DFT results

vacant O site in amorphous Ga–Zn oxide (Ga:Zn = 1:1), 32 potential electron traps sampled, Fermi level at the conduction band bottom by r2SCAN (remark: a learned potential made the glass; not checked against measurements) -> percentage of sites favoring the 0 charge state energetically 56 %, percentage of sites favoring the +2 charge state energetically 44 %